Relaxed structures from a DFT study of the aqueous cleavage of the Al-As bond of AlCl2(H2O)-AsH2 (a cluster model of AlAs) by acid hydrolysis with H3O⁺; 3 further explicit waters, hydrolysis

They can include metastable forms and fragments. Learned potentials proposed many of the starting structures.

The products' complex (1 Al, 1 As, 2 Cl, 13 H and 5 O atoms, charge +1, singlet), relaxed in B3LYP-D4 in a continuum of water:
22
pbc="F F F"
O -0.563 -1.874 -0.122
Al -0.763 -0.062 0.576
Cl -0.962 1.887 1.713
Cl -2.273 0.366 -1.057
As 0.212 3.27 -2.495
O -2.095 -0.863 1.783
O 1.834 -2.713 0.705
O 0.623 -0.619 1.836
O 0.67 0.559 -0.587
H 0.301 -2.345 0.022
H -0.824 -2.006 -1.048
H 1.268 4.312 -2.829
H -0.302 3.155 -3.921
H 1.254 -1.341 1.575
H -2.748 -0.274 2.196
H -2.574 -1.655 1.484
H 1.955 -3.555 1.173
H -0.835 4.289 -2.072
H 2.616 -2.607 0.139
H 1.122 0.072 2.299
H 0.525 1.352 -1.164
H 1.559 0.652 -0.205
